We ran PET-OMat-S+D3(BJ) (machine-learned potential) on a 2D sheet of Hf2SSe3 [Cm] (3 layers thick) and found that its cleavage energy is 0.43 J/m².
When a 2D sheet of GaInSSe [P63mc] (2 layers thick) is calculated with rev-vdW-DF2, the cleavage energy is 0.27 J/m².
We ran PBE+D3(BJ) on a 2D sheet of zirconium molybdate (ZrMo2O8) [P-3m1] (1 monolayer) and found that its cleavage energy is 0.45 J/m².
When a sheet of VHfTaSe6 [R3] (1 layer) is calculated with PBE+D3(BJ) (remark: doubtful), the cleavage energy is 0.53 J/m².
We ran PBE+D3(BJ) on a 2D sheet of Bi2SSeTe [R3m] (1 monolayer) and found that its cleavage energy is 0.40 J/m².
We ran PET-OMat-S+D3(BJ) (machine-learned potential) on a sheet of BiSbSe2I2 [P21/m] (2 layers) and found that its cleavage energy is 0.45 J/m².
We ran rev-vdW-DF2 on a 2D sheet of Bi4GeSnTe8 [C2/m] (2 layers thick) and found that its cleavage energy is 0.33 J/m².
We ran PBE+D3(BJ) on a 2D sheet of vanadium diselenide (VSe2) [P-3m1] (3 layers thick) (remark: not the ground state) and found that its cleavage energy is 0.61 J/m².
We ran rev-vdW-DF2 on a 2D sheet of GeS3Sn [P21/c] (1 monolayer) and found that its cleavage energy is 0.35 J/m².
When a 2D sheet of yttrium tritelluride (YTe3) [Cmcm] (2 layers thick) is calculated with PBE+D3(BJ) (remark: doubtful), the cleavage energy is 0.67 J/m².
We ran rev-vdW-DF2 on a 2D sheet of orthorhombic germanium selenide (2 layers thick) and found that its cleavage energy is 0.50 J/m².
We ran PBE+D3(BJ) on a 2D sheet of NbS3SeW [Cm] (2 layers thick) and found that its cleavage energy is 0.65 J/m².